Computed values

compound; space group; system; theory; adsorption energy of CO by HSE06 [eV]
AgAl5S8; F-43m; (110) surface; the study of adsorption in HSE06 (starting from r2SCAN+rVV10's structures); -0.70
3R-copper gallium oxide; -; (01-12) facet; the study of adsorption in HSE06 (starting from r2SCAN's structures); -0.15